Crystal, System, Functional, Remark, Total electron-impact ionization cross section at 200 eV [Å²], Total electron-impact ionization cross section at 500 eV [Å²], Total electron-impact ionization cross section at 1000 eV [Å²]
gaseous GeF4(NHMe2), name: (dimethylamine)tetrafluorogermanium, binary-encounter-Bethe (BEB) theory on G0W0 levels//ωB97X-D3(BJ), not checked against measurements, 13.1, 8.26, 5.17
gaseous AgF2, name: silver difluoride, binary-encounter-Bethe (BEB) theory on G0W0 levels//ωB97X-D3(BJ), not checked against measurements, 6.82, 4.51, 2.87
gaseous SiF4(NH3), name: amminetetrafluorosilicon, binary-encounter-Bethe (BEB) theory on G0W0 levels//ωB97X-D3(BJ), not checked against measurements, 8.85, 5.77, 3.65
gaseous SnCl4, name: tin tetrachloride, binary-encounter-Bethe (BEB) theory on G0W0 levels//ωB97X-D3(BJ), not checked against measurements, 11.9, 6.73, 4.02